Calculated properties

Calculations on the interface between W(110) and Zr-ended Zr2SnC(0001) (211 MAX structure) with r2SCAN+rVV10 yield a work of separation (WoS) of 4.68 J m⁻², a work of adhesion (lesser of the work of separation and twice the metal surface energy) of 4.68 J m⁻², a Young contact angle θY of 78.7 deg and a metal–substrate distance of 2.56 Å.

With r2SCAN+rVV10, we obtain for the cubic TiCoSb(110)/monoclinic Pb2O3(10-1) interface a work of interfacial separation of 3.58 J m⁻², a shortest distance across the interface of 1.76 Å and an interface dipole of -0.607 eV.

With r2SCAN+rVV10, we obtain for the interface between Cr(110) and Ti2N(111) (anti-rutile structure) a work of separation (WoS) of 3.44 J m⁻², a work of adhesion (lesser of the work of separation and twice the metal surface energy) of 3.44 J m⁻², a Young contact angle θY of 84.5 deg and a metal–substrate distance of 2.02 Å.

Calculations on the cubic RbBr(110)/zinc-blende ZnTe(110) interface with r2SCAN+rVV10 yield a work of interfacial separation of 0.216 J m⁻², a shortest distance across the interface of 2.46 Å and an interface dipole of -1.04 eV.